Computed values

compound & system & method & Bader charge on Mg [e] & total ligand charge by Bader partitioning [e] & outward shift of the Mg atom [Å] & shortest Mg–surface bond length [Å] & number of surface atoms still bonded to the Mg atom \\
\hline
MgCl2(10-14) facet & top Mg atom (originally bonded to 5 Cl) carrying 1 CO, 1.56 nm² cell & r²SCAN+rVV10 & 1.74 & -0.02 & 0.15 & 2.41 & 5 \\